Computed values

Q: What does r²SCAN with semicore states give for a Ga atom (bonded to 5 O at 1.85 to 2.03 Å) (the higher in coupling of 2 such) in amorphous InGaZnO₄ quenched at 270 K/ps (sample 3, generated by quenching, no defect introduced) (remark: such values missed their lab check; a learned potential made the glass; the sign means little, as η is near 1)?
A: The ⁷¹Ga quadrupole coupling constant (C_Q) is -12.7 MHz.